Q: What does hybrid DFT (HSE06) give for monoclinic SrCoO2F (P21/m, monoclinic)?
A: The computed band gap is 3.3 eV.

Task: estimate the DFT (r2SCAN) result for orthorhombic LaMo3N5 (Pbcm, orthorhombic) (NSP calculation).
Answer: computed band gap 0.0 eV

Q: What does r2SCAN+U+rVV10 give for orthorhombic BiFe3O6 (P212121, orthorhombic)?
A: The computed band gap is 1.6 eV.

Task: estimate the r2SCAN+rVV10 result for monoclinic Bi4O5S (P21, monoclinic).
Answer: computed band gap 2.0 eV

Task: estimate the DFT (r2SCAN) result for hexagonal Ti2TaB6 (P6/mmm, hexagonal).
Answer: computed band gap 0.0 eV

Q: What does hybrid DFT (HSE06) give for LaCe2H6 (Immm)?
A: The computed band gap is 0.0 eV.

Task: estimate the hybrid DFT (HSE06) result for cubic sulfur (Pa-3, cubic).
Answer: computed band gap 3.4 eV
Measurements on S (Fddd) find a band gap of 2.65 eV (298 K).

Task: estimate the DFT (r2SCAN) result for rhombohedral Sr2CrRuO6 (R-3, rhombohedral).
Answer: computed band gap 0.7 eV

Q: What does DFT (r2SCAN) give for SrCaMoTe4 (P2/m)?
A: The computed band gap is 0.0 eV.

Task: estimate the hybrid DFT (HSE06) result for tetragonal MgBe3O4 (I-42m, tetragonal).
Answer: computed band gap 7.8 eV

Q: What does DFT (r2SCAN) give for monoclinic Sr4SiSe2 (C2/m, monoclinic)?
A: The computed band gap is 0.0 eV.

Task: estimate the DFT (r2SCAN) result for tetragonal Mn2Ir (I41/amd, tetragonal).
Answer: computed band gap 0.0 eV

Q: What does hybrid DFT (HSE06) give for trigonal Li2Fe2Ru2O9 (P-3c1, trigonal)?
A: The computed band gap is 2.2 eV.

Q: What does DFT (r2SCAN) give for monoclinic BaSnSb2S6 (C2/c, monoclinic)?
A: The computed band gap is 1.0 eV.

Q: What does HSE06 with spin-orbit coupling give for tetragonal YBiOS2 (P4/nmm, tetragonal)?
A: The computed band gap is 0.5 eV.

Q: What does r2SCAN+U give for tetragonal Cu8GeSi3O16 (P-4m2, tetragonal)?
A: The computed band gap is 2.3 eV.

Q: What does DFT (r2SCAN) give for ZnGeC (P1)?
A: The computed band gap is 0.0 eV.

Task: estimate the hybrid DFT (HSE06) result for Ba2La4Al3Ti2WO18 (P-3).
Answer: computed band gap 1.0 eV

Q: What does hybrid DFT (HSE06) give for rhombohedral BaMn2Cr2F12 (R3m, rhombohedral)?
A: The computed band gap is 3.8 eV.

Task: estimate the hybrid DFT (HSE06) result for cubic cadmium pyrotantalate (Fd-3m, cubic).
Answer: computed band gap 3.6 eV
In experiments on Cd2Ta2O7 (Fd-3m), the band gap is 3.35 eV.

Task: estimate the DFT (r2SCAN) result for tetragonal Fe8Ge2Si9 (P4/mmm, tetragonal).
Answer: computed band gap 0.0 eV

Q: What does hybrid DFT (HSE06) give for Ca2RuO5 (P21/c)?
A: The computed band gap is 1.3 eV.

Q: What does HSE06+D3 give for monoclinic NiScAlS4 (P2/c, monoclinic)?
A: The computed band gap is 2.0 eV.

Q: What does hybrid DFT (HSE06) give for tetragonal CoSiO4 (I-4, tetragonal)?
A: The computed band gap is 2.5 eV.